Computed values

- ε-FeSi-type NiSi, (001) facet, slab thickness = 4.5 Å: LDA (remark: doubtful) work function 4.87 eV; vs measured: NiSi (Pnma): work function 4.84 eV